According to r2SCAN+U shifted to the HSE06 gap, rhombohedral TlBe2CrF8 [R-3, rhombohedral] has a photon energy at which the direct absorption coefficient reaches 1 μm⁻¹ of 5.06 eV, a theoretical optical absorption onset relative to E_g of 0.04 eV, a photon energy at which the direct absorption coefficient reaches 10 μm⁻¹ of 6.87 eV, an α at 589 nm (direct transitions only) of 0.00 per μm and an ideal solar cell efficiency for a 0.5 μm thick absorber with direct absorption only of 0.0 %.
According to r2SCAN+U shifted to the HSE06 gap, Na3InCr2O6 [C2/m] has a photon energy at which the direct absorption coefficient reaches 1 μm⁻¹ of 4.88 eV, a theoretical optical absorption onset relative to E_g of 0.29 eV, a photon energy at which the direct absorption coefficient reaches 10 μm⁻¹ of 5.29 eV, an α at 589 nm (direct transitions only) of 0.00 per μm and an ideal solar cell efficiency for a 0.5 μm thick absorber with direct absorption only of 0.0 %.
According to r2SCAN+rVV10 shifted to the HSE06 gap, triclinic C12H11BrO4S [P-1, triclinic] has a photon energy at which the direct absorption coefficient reaches 1 μm⁻¹ of 4.43 eV, a theoretical optical absorption onset relative to E_g of 0.14 eV, a photon energy at which the direct absorption coefficient reaches 10 μm⁻¹ of 4.73 eV, an α at 589 nm (direct transitions only) of 0.00 per μm and an ideal solar cell efficiency for a 0.5 μm thick absorber with direct absorption only of 0.0 %.
According to r2SCAN+U shifted to the HSE06 gap, tetragonal Li2CeNpF8 [I-4, tetragonal] has a photon energy at which the direct absorption coefficient reaches 1 μm⁻¹ of 3.81 eV, a theoretical optical absorption onset relative to E_g of 0.02 eV, a photon energy at which the direct absorption coefficient reaches 10 μm⁻¹ of 6.39 eV, an α at 589 nm (direct transitions only) of 0.00 per μm and an ideal solar cell efficiency for a 0.5 μm thick absorber with direct absorption only of 0.2 %.
At the r2SCAN+rVV10 shifted to the HSE06 gap level, triclinic Cs4Ga2S5 [P-1, triclinic] shows a photon energy at which the direct absorption coefficient reaches 1 μm⁻¹ of 4.15 eV, a theoretical optical absorption onset relative to E_g of 0.23 eV, a photon energy at which the direct absorption coefficient reaches 10 μm⁻¹ of 4.60 eV, an α at 589 nm (direct transitions only) of 0.00 per μm and an ideal solar cell efficiency for a 0.5 μm thick absorber with direct absorption only of 0.0 %.
At the r2SCAN+rVV10 shifted to the HSE06 gap level, monoclinic SrPaBr6 [C2/c, monoclinic] shows a photon energy at which the direct absorption coefficient reaches 1 μm⁻¹ of 4.50 eV, a theoretical optical absorption onset relative to E_g of 1.16 eV, a photon energy at which the direct absorption coefficient reaches 10 μm⁻¹ of 5.84 eV, an α at 589 nm (direct transitions only) of 0.00 per μm and an ideal solar cell efficiency for a 0.5 μm thick absorber with direct absorption only of 0.3 %.
According to r2SCAN shifted to the HSE06 gap, monoclinic K2Pd(NO3)4 [P21/c, monoclinic] has a photon energy at which the direct absorption coefficient reaches 1 μm⁻¹ of 4.96 eV, a theoretical optical absorption onset relative to E_g of 0.90 eV, a photon energy at which the direct absorption coefficient reaches 10 μm⁻¹ of 5.17 eV, an α at 589 nm (direct transitions only) of 0.00 per μm and an ideal solar cell efficiency for a 0.5 μm thick absorber with direct absorption only of 0.0 %.
According to r2SCAN shifted to the HSE06 gap, monoclinic Ba2Y2Zn8O13 [Cm, monoclinic] has a photon energy at which the direct absorption coefficient reaches 1 μm⁻¹ of 3.31 eV, a theoretical optical absorption onset relative to E_g of 0.10 eV, a photon energy at which the direct absorption coefficient reaches 10 μm⁻¹ of 4.76 eV, an α at 589 nm (direct transitions only) of 0.00 per μm and an ideal solar cell efficiency for a 0.5 μm thick absorber with direct absorption only of 2.2 %.
At the r2SCAN+rVV10 shifted to the HSE06 gap level, monoclinic Li3ScI6 [C2, monoclinic] shows a photon energy at which the direct absorption coefficient reaches 1 μm⁻¹ of 3.49 eV, a theoretical optical absorption onset relative to E_g of 0.13 eV, a photon energy at which the direct absorption coefficient reaches 10 μm⁻¹ of 3.60 eV, an α at 589 nm (direct transitions only) of 0.00 per μm and an ideal solar cell efficiency for a 0.5 μm thick absorber with direct absorption only of 1.3 %.
According to r2SCAN shifted to the HSE06 gap, scheelite-type HfSiO4 [I41/a] has a photon energy at which the direct absorption coefficient reaches 1 μm⁻¹ of 6.89 eV, a theoretical optical absorption onset relative to E_g of 0.16 eV, a photon energy at which the direct absorption coefficient reaches 10 μm⁻¹ of 6.93 eV, an α at 589 nm (direct transitions only) of 0.00 per μm and an ideal solar cell efficiency for a 0.5 μm thick absorber with direct absorption only of 0.0 %.
At the r2SCAN+rVV10 shifted to the HSE06 gap level, monoclinic C5H9N2O4P [P21, monoclinic] shows a photon energy at which the direct absorption coefficient reaches 1 μm⁻¹ of 4.10 eV, a theoretical optical absorption onset relative to E_g of 0.02 eV, a photon energy at which the direct absorption coefficient reaches 10 μm⁻¹ of 4.10 eV, an α at 589 nm (direct transitions only) of 0.00 per μm and an ideal solar cell efficiency for a 0.5 μm thick absorber with direct absorption only of 0.0 %.
According to r2SCAN shifted to the HSE06 gap, monoclinic NaLi5Br6 [C2/m, monoclinic] has a photon energy at which the direct absorption coefficient reaches 1 μm⁻¹ of 6.01 eV, a theoretical optical absorption onset relative to E_g of 0.02 eV, a photon energy at which the direct absorption coefficient reaches 10 μm⁻¹ of 6.69 eV, an α at 589 nm (direct transitions only) of 0.00 per μm and an ideal solar cell efficiency for a 0.5 μm thick absorber with direct absorption only of 0.0 %.